methyl-terminated amorphous SiO2 with residual OH (2.8 Si-CH3 and 1.4 OH per nm²), a model of SiOCH, tricarbonyl(trimethylenemethane)ruthenium adsorbed on a full inhibitor layer of (3-aminopropyl)triethoxysilane (bound by APTES + H* → SiC7H18NO2* + C2H6O; 0.7 per nm²), in-plane cell area 1.45 nm² by transition-state theory on optB88-vdW//r²SCAN+rVV10 (remark: not checked against measurements; one patch of a glass that a learned potential made; the slab may have a lower form; with estimated vibrations) → Arrhenius desorption activation energy of the intact molecule at 250 °C 0.77 eV, log10(k_des/s⁻¹) for molecular desorption at 150 °C 8.4, log10(k_des/s⁻¹) for molecular desorption at 250 °C 10.1, log10(k_des/s⁻¹) for molecular desorption at 350 °C 11.3
bare Cu(111) versus amorphous Si2N2O with 1.7 NH2, 3.4 OH and 3.4 NH per nm², initial uptake of tetrakis(tert-butoxo)hafnium with no inhibitor, precursor gas at 10 Pa by transition-state theory on optB88-vdW//r²SCAN+rVV10 (no better than guessing on published processes) (remark: r2SCAN+rVV10 missed its lab check on sticking probabilities; first steps on ideal surfaces, not a film's selectivity; one patch of a glass that a learned potential made; the limits are for a further step that takes 1 s or no time; the slab has a lower form; this approach missed its lab check on selectivity) → lower bound on the uptake rate on Cu(111) relative to that on Si2N2O at 250 °C, as log10 -4.0, lower bound on the uptake rate on Cu(111) relative to that on Si2N2O at 350 °C, as log10 -6.3, maximum log10 ratio of uptake rates, Cu(111) over Si2N2O, at 250 °C (upper bound) -1.0, maximum log10 ratio of uptake rates, Cu(111) over Si2N2O, at 350 °C (upper bound) -1.9